Simulation summary

InAl5Se5S (Cm) by rev-vdW-DF2 -> formation enthalpy -0.7 eV per atom
MgCu2Zn3O6 (P31m) by AM05 (remark: doubtful: it includes the strain energy of another functional's geometry) -> formation enthalpy -1.3 eV per atom